First-principles data

Q: What does rev-vdW-DF2 give for the reaction CH3CHCHC* → CH2CHCHC* + H* on Co(0001)?
A: The C-H distance in the transition state (breaking bond) is 1.49 Å, the magnitude of the transition state's imaginary frequency (rigid slab) is 913 cm-1, the net Bader charge on the adsorbate in the transition state is -0.80 e and the zero-point correction to the forward barrier is -0.15 eV.

Q: What does transition-state theory with Eckart tunneling on r²SCAN-D4//ωB97X-D3(BJ) give for the gas-phase abstraction Ir(Me-amd)(CO)2 + NH2 → Ir(CH3NC(CH3)NCH2)(CO)2 + NH3 (Me-amd: N,N'-dimethylacetamidinate) (remark: not checked against measurements; overstated, as the saddle lies below the reactants)?
A: The log10 of the rate constant in cm³ molecule⁻¹ s⁻¹ (100 °C, high-pressure limit) is -9.8, the log10 of the rate constant in cm³ molecule⁻¹ s⁻¹ (200 °C, high-pressure limit) is -10.7, the log10 of the rate constant in cm³ molecule⁻¹ s⁻¹ (300 °C, high-pressure limit) is -11.3 and the log10 of the rate constant in cm³ molecule⁻¹ s⁻¹ (400 °C, high-pressure limit) is -11.7.

Task: estimate the transition-state theory with Eckart tunneling on PW6B95-D3(BJ)//ωB97X-D3(BJ) result for the gas-phase ligand exchange Ir(hfac)(CO)2 + AlCl3 → IrCl(CO)2 + Al(hfac)Cl2 (hfac: hexafluoroacetylacetonate) (remark: not checked against measurements; overstated, as the saddle lies below the reactants).
Answer: log10 of the rate constant in cm³ molecule⁻¹ s⁻¹ (100 °C, high-pressure limit) -10.0, log10 of the rate constant in cm³ molecule⁻¹ s⁻¹ (200 °C, high-pressure limit) -11.0, log10 of the rate constant in cm³ molecule⁻¹ s⁻¹ (300 °C, high-pressure limit) -11.9 and log10 of the rate constant in cm³ molecule⁻¹ s⁻¹ (400 °C, high-pressure limit) -12.5

Q: What does PBEsol give for the band of the bend of OH bonded to three Al (mixed with the antisymmetric Al-O stretch of OH bonded to three Al; the lower in wavenumber of 2 such; 7 modes per cell) on chlorinated α-Al2O3(0001), with 5.1 terminal Cl and 5.1 bridging OH per nm² (cell area 1.4 nm²) (remark: not checked against measurements; less sure, as it couples to atoms that were held; rough, from few k-points)?
A: The infrared intensity (per cell, summed over both in-plane directions) is 1300 km/mol.

Q: What does r²SCAN+rVV10 give for the reaction GaCl3(g) → GaCl2* + Cl* (dissociative adsorption; GaCl2 goes to the Sb atom and Cl to the In atom) at two bonded surface atoms (bare In and bare Sb) on clean InSb(110) (1.80 nm² cell) (remark: this method missed its lab check on barriers)?
A: The activation barrier (from the adsorbed state) is 0.89 eV, the transition-state energy (relative to the separated reactants) is -1.17 eV and the reverse barrier is 0.44 eV.

Q: What does HSE06-D3(BJ)//r²SCAN+rVV10 give for the reaction O-InMe(dmp)* + H2O → O-In(OH)(dmp)* + CH4 (co-reactant's ligand exchange; following O-H* + InMe2(dmp) → O-InMe(dmp)* + CH4; the grafted In is bonded to one O of the surface; dmp = 3-dimethylaminopropyl) on hydroxylated α-cristobalite SiO$_2$(101) (single silanols, 4.9 OH/nm²) (1.63 nm² supercell) (remark: r2SCAN+rVV10 missed its lab check on barriers)?
A: The activation barrier (from the adsorbed state) is 1.39 eV, the transition-state energy (relative to the separated reactants) is 0.67 eV and the reverse barrier (from the adsorbed products) is 1.52 eV.

Q: What does harmonic transition-state theory on rev-vdW-DF2 give for CH$_3$Cl* dissociation to CH$_3$* + Cl* on the RuAl(110) surface exposing both Al and Ru (remark: this method missed its lab check on barriers)?
A: The log10 of the forward rate constant in s⁻¹ (200 °C) is 6.3, the log10 of the forward rate constant in s⁻¹ (300 °C) is 7.7, the log10 of the forward rate constant in s⁻¹ (400 °C) is 8.6, the log10 of the backward rate constant in s⁻¹ (300 °C, per site at unit coverages) is -3.6 and the log10 of the reaction probability per collision from the gas (300 °C) is -1.8.

Q: What does rev-vdW-DF2 give for the band of the Ir-H stretch of IrH bonded to 9 Ir (one mode per cell) at the reacting site before the step Br* + H* → HBr (earlier: HBr dissociates at a bond to H) on clean (111) surface of iridium (cell area 1.0 nm²) (remark: such values missed their lab check in r2SCAN+rVV10)?
A: The harmonic wavenumber is 2126 cm-1.

Task: estimate the HSE06 ΔSCF on r²SCAN+rVV10 geometries result for a surface Al atom (bonded to 4 N, and to Ga of the adsorbate; 1.0 Å below the adsorbate-free surface's top heavy atom) beside reacted GaEt3 (split into C4H10Ga (on Al and N) and C2H5 (on Al)) on clean AlN(10-10) (surface concentration Γ = 1.08 nm⁻²) (remark: its lab check passed, but had no case like this; its calibration, in a metal, may not carry over; other products may be lower).
Answer: core-level Al 2p3/2 binding energy (from the vacuum level of the adsorbate-free surface, calibrated to one measured line) 77.64 eV

Q: What does LDA give for the polar Pca2₁ phase of HfO$_2$ with 3.12 cat.% Ca and 3.12 cat.% W (σ = 0, Hf$_{30}$CaWO$_{64}$ SQS (one configuration), homogeneous P reversal through Pbcm, O anions traversing the metal planes) (remark: not checked against measurements)?
A: The switching barrier is 158.7 meV per formula unit, the energy of the reversed state relative to the start, with the dopants left in place is 0.3 meV per formula unit and the spontaneous polarization (half the charge switched along c) is 67.7 μC/cm².

Q: What does harmonic transition-state theory on r²SCAN+rVV10//rev-vdW-DF2 give for the reaction Al(MeCp)I* → Al(MeCp)* + I* on Al-terminated D023-ZrAl3(110) (remark: the same calculation in rev-vdW-DF2 missed its lab check on barriers; no saddle was found on the path)?
A: The log10 of the backward rate constant in s⁻¹ (300 °C, per site at unit coverages) is 11.1.

Task: estimate the r2SCAN result for interstitial oxygen near the interface between amorphous HfO$_2$ and the underlying amorphous Al$_2$O$_3$ (3.2 Å into amorphous HfO$_2$ from interface 2, bonded to 1 Al + 1 Hf + 1 O at charge +2 and to 1 Al + 2 Hf at charge -2) (remark: one site in one model; its depth differs with its charge; the same calculation in HSE06 missed its lab check).
Answer: effective correlation energy U (charge -1) -0.70 eV

Q: What does r²SCAN+rVV10 give for a surface Hf atom (bonded to 6 O, and to N of the adsorbate; 1.8 Å below the adsorbate-free surface's top heavy atom) beside the adsorbed product of the step O-Sn(NMe2)3* + H2O → O-Sn(NMe2)2(OH)* + HNMe2 (earlier: Sn(NMe2)4 binds at O-H and loses NMe2 as HNMe2) on hydroxylated m-HfO$_2$(-111) with terminal and bridging OH coverages of 2.3 and 2.3 nm⁻² (surface concentration Γ = 0.76 nm⁻²) (remark: the product may have lower forms)?
A: The shortest bond length Hf-O is 2.06 Å, the longest bond length Hf-O is 2.28 Å and the bond length Hf-N (to the adsorbate) is 2.49 Å.

Task: estimate the PBEsol on HSE06 geometries result for iron incorporated on the gallium sublattice adjacent to lithium incorporated on the gallium sublattice in GaN (charge 0, spin 5/2, about C1 symmetry, nucleus: Ga with 4 N at 1.93 to 1.96 Å, 3.2 Å from the atom with the most spin) (remark: the ground state is unsure; may be spin-contaminated; not a gapped ground state in this method).
Answer: quadrupole coupling eQVzz/h of ⁶⁹Ga 10.0 MHz and net spin on the atom (in its Voronoi cell) 0.023 electrons

Q: What does LDA give for polar orthorhombic (Pca21) Hf$_{0.5}$Zr$_{0.5}$O$_2$ with Sr on 3.12% of the cation sites and compensating vacancies on 1.56% of the O sites ((111) epitaxial film, biaxial strain of +1%, alloy modelled by one Zr$_{16}$Hf$_{15}$SrO$_{63}$ SQS, spatially uniform switching via a tetragonal structure) (remark: not checked against measurements)?
A: The switching barrier is 42.0 meV per formula unit, the energy of the reversed state relative to the start, with the dopants left in place is 21.8 meV per formula unit and the spontaneous polarization (half the charge switched along c) is 48.9 μC/cm².

Q: What does LAK on r²SCAN geometries give for an In atom (with a share of the trapped electrons; neighbours O at 2.11, 2.22 and 2.27 Å; nearest metal Zn at 2.72 Å; 1.88 Å from the defect) at an O vacancy holding one H (charge -1; as H on metal; the missing O was bonded to 3 In and 1 Zn; nearest metals Zn at 1.8 Å, In at 1.9 Å, Zn at 2.0 Å, In at 2.8 Å and In at 3.7 Å) in amorphous In-Zn mixed oxide with a molar In-to-Zn ratio of 1:3 (remark: such values missed their lab check, which had only other elements; a learned potential made the glass; it may ionize in a larger cell; metals trap two of the electrons, and in HSE06 such forms are almost never as stable as charge +1; includes a lasting rearrangement of the glass)?
A: The quadrupole coupling C_Q of ¹¹⁵In is -441 MHz and the field-gradient asymmetry η is 0.31.